Formula  Space group  System  Theory  Remark  Result
CuZnAlSe3  Cm  -  AM05  doubtful  directionally averaged hole effective mass (harmonic mean) 0.878 m_0
Ti2Ta2Ru2Co3Ni3  R3m  -  MACE-MPA-0 (machine-learned potential)  -  E_form -0.3 eV per atom
MgCd2Te3  Cc  +1% uniaxial strain along [010], other dimensions held  hybrid DFT (HSE06)  -  calculated E_g 2.0 eV
SbAl3N2P2  P3m1  -  PET-OMat-S (machine-learned potential)  -  elastic stiffness constant C11 137.5 GPa; elastic stiffness constant C12 89.06 GPa; elastic stiffness constant C13 37.46 GPa; elastic stiffness constant C33 183.2 GPa; elastic stiffness constant C44 0.11 GPa